DFT-r2SCAN predicts that a Mn interstitial defect in Aurivillius-phase Ta2Bi2SrO9 (Cmc2_1, #36) has a shortest Mn–O separation, defect charge +1 of 1.98 Å.